formation of cyclo[CH$_{2}$CHCHCHCHCH]* and H* from 1,3-cyclohexadiene adsorbed on Rh(100), chd: 1,3-cyclohexadiene by harmonic transition-state theory on optB88-vdW//rev-vdW-DF2 (remark: the same calculation in rev-vdW-DF2 missed its lab check on barriers) -> log10 of the forward rate coefficient in s⁻¹ at 200 °C 11.3, log10 of the forward rate coefficient in s⁻¹ at 300 °C 11.6, log10 of the forward rate coefficient in s⁻¹ at 400 °C 11.9, log10 of the backward rate constant in site⁻¹ s⁻¹ at 300 °C and unit coverages 5.3, base-10 logarithm of the reactive sticking coefficient at 300 °C 0.0
decomposition of surface-bound IrCl(CO)$_{3}$ to surface-bound Ir(CO)$_{3}$ and Cl on Ir(111) with 5.8 coadsorbed CO per nm², in-plane cell area 1.03 nm² by harmonic transition-state theory on RPBE//rev-vdW-DF2 (remark: the layer rearranges into a higher form than its reference, and a lower one may exist; may be too fast, as any rise to the separated fragments isn't counted) -> log10 of the forward rate coefficient in s⁻¹ at 200 °C 11.3, log10 of the forward rate coefficient in s⁻¹ at 300 °C 11.5, log10 of the forward rate coefficient in s⁻¹ at 400 °C 11.7, common logarithm of the reaction probability per surface collision from the gas phase at 300 °C, layer blocking not included -8.5
decomposition of surface-bound CH$_{3}$OH to surface-bound CH$_{3}$O and H on Ru(10$\bar{1}$5) with 8.9 coadsorbed CO per nm², in-plane cell area 1.35 nm² by harmonic transition-state theory on r2SCAN+rVV10//rev-vdW-DF2 (remark: the same calculation in rev-vdW-DF2 missed its lab check on clean surfaces' barriers; the layer rearranges into a higher form than its reference, and a lower one may exist; the search may have missed a lower arrangement of the layer) -> log10 of the forward rate coefficient in s⁻¹ at 200 °C 7.5, log10 of the forward rate coefficient in s⁻¹ at 300 °C 8.5, log10 of the forward rate coefficient in s⁻¹ at 400 °C 9.3, log10 of the backward rate constant in site⁻¹ s⁻¹ at 300 °C and unit coverages 4.3